According to r2SCAN, rubidium praseodymium neodymium oxide (Rb3Pr2NdO6) [C2/m] has a nearest neighbours (Nd–O) of 2.42 Å, a nearest neighbours (Pr–O) of 2.45 Å and a nearest neighbours (Rb–O) of 2.96 Å.
At the r2SCAN+rVV10 level, C4H11NO6P2 [P-1] shows a nearest neighbours (H–O) of 1.02 Å, a nearest neighbours (H–N) of 1.03 Å, a nearest neighbours (C–H) of 1.09 Å, a nearest neighbours (C–N) of 1.50 Å and a nearest neighbours (P–O) of 1.50 Å.
At the r2SCAN+U level, silver plutonium bromide (Ag3PuBr7) [Cm] shows a nearest neighbours (Ag–Br) of 2.62 Å and a nearest neighbours (Pu–Br) of 2.76 Å.
According to r2SCAN, cesium thallium gadolinium fluoride (Cs2TlGdF6) [Fm-3m] has a nearest neighbours (Gd–F) of 2.21 Å, a nearest neighbours (Tl–F) of 2.65 Å and a nearest neighbours (Cs–F) of 3.45 Å.
At the r2SCAN level, Y5Mg4Au intermetallic [P4/mmm] shows a nearest neighbours (Y–Au) of 3.13 Å and a nearest neighbours (Y–Mg) of 3.26 Å.
At the r2SCAN+rVV10 level, C13H12O4 [P2_1] shows a nearest neighbours (H–O) of 0.98 Å, a nearest neighbours (C–H) of 1.08 Å, a nearest neighbours (C–O) of 1.21 Å and a nearest neighbours (C–C) of 1.33 Å.
At the r2SCAN level, strontium copper ruthenium oxide (SrCuRuO6) [C2] shows a nearest neighbours (Ru–O) of 1.75 Å, a nearest neighbours (Cu–O) of 1.79 Å and a nearest neighbours (Sr–O) of 2.47 Å.
At the r2SCAN level, TaRuOsAl intermetallic [F-43m] shows a nearest neighbours (Ru–Al) of 2.67 Å, a nearest neighbours (Ta–Os) of 2.67 Å and a nearest neighbours (Ta–Ru) of 2.67 Å.
According to r2SCAN, CuAg8In2 [C2/m] has a nearest neighbours (Cu–Ag) of 2.79 Å, a nearest neighbours (Ag–Ag) of 2.80 Å and a nearest neighbours (Ag–In) of 2.85 Å.
At the r2SCAN+rVV10 level, LaCeSbBr2 [P3m1] shows a nearest neighbours (Ce–Br) of 3.08 Å, a nearest neighbours (La–Br) of 3.11 Å and a nearest neighbours (Ce–Sb) of 3.15 Å.
At the r2SCAN level, U2Ru3Be intermetallic [R-3m] shows a nearest neighbours (Ru–Be) of 2.40 Å and a nearest neighbours (U–Ru) of 2.70 Å.
According to r2SCAN+U+rVV10, WOCl3 [P4_2/mnm] has a nearest neighbours (W–O) of 1.88 Å and a nearest neighbours (W–Cl) of 2.28 Å.
According to r2SCAN, rubidium uranium hafnium oxide (Rb2UHfO6) [Fm-3m] has a nearest neighbours (U–O) of 2.10 Å, a nearest neighbours (Hf–O) of 2.11 Å and a nearest neighbours (Rb–O) of 2.98 Å.
At the r2SCAN level, ordered Hf0.5Zr0.5Al [P4/mmm] shows a nearest neighbours (Hf–Al) of 2.96 Å and a nearest neighbours (Zr–Al) of 3.00 Å.
At the r2SCAN level, samarium cobalt germanide (SmCoGe) [Pnma] shows a nearest neighbours (Co–Ge) of 2.52 Å and a nearest neighbours (Sm–Co) of 2.88 Å.
At the r2SCAN level, scandium iron telluride (Sc6Fe2Te) [Immm] shows a nearest neighbours (Fe–Fe) of 2.15 Å, a nearest neighbours (Sc–Fe) of 2.62 Å and a nearest neighbours (Sc–Te) of 2.98 Å.
According to r2SCAN, strontium rhodium plutonium oxide (SrRhPuO6) [P-31c] has a nearest neighbours (Rh–O) of 2.02 Å, a nearest neighbours (Pu–O) of 2.03 Å and a nearest neighbours (Sr–O) of 2.50 Å.
According to r2SCAN, scandium iron germanide (ScFe4Ge6) [Fmm2] has a nearest neighbours (Fe–Ge) of 2.27 Å and a nearest neighbours (Sc–Ge) of 2.92 Å.
At the r2SCAN level, CaZnP2O7 [P2_1/c] shows a nearest neighbours (P–O) of 1.51 Å, a nearest neighbours (Zn–O) of 1.98 Å and a nearest neighbours (Ca–O) of 2.37 Å.
At the r2SCAN level, Zr4CSb2As [P-3m1] shows a nearest neighbours (Zr–C) of 2.44 Å, a nearest neighbours (Zr–As) of 2.65 Å and a nearest neighbours (Zr–Sb) of 2.92 Å.
At the r2SCAN+rVV10 level, mercury indium aluminum selenide (HgInAlSe4) [I-4] shows a nearest neighbours (Al–Se) of 2.40 Å, a nearest neighbours (In–Se) of 2.60 Å and a nearest neighbours (Hg–Se) of 2.66 Å.
According to r2SCAN, Ba2BrF3 [P-3m1] has a nearest neighbours (Ba–F) of 2.59 Å, a nearest neighbours (F–F) of 2.84 Å and a nearest neighbours (Ba–Br) of 3.49 Å.
According to r2SCAN, magnesium bismuth nitride (Mg6Bi2N) [Fm-3m] has a nearest neighbours (Mg–N) of 2.19 Å and a nearest neighbours (Mg–Bi) of 3.19 Å.
According to r2SCAN+rVV10, thallium tantalum sulfide (Tl4Ta2S11) [P-1] has a nearest neighbours (S–S) of 2.08 Å, a nearest neighbours (Ta–S) of 2.28 Å and a nearest neighbours (Tl–S) of 2.95 Å.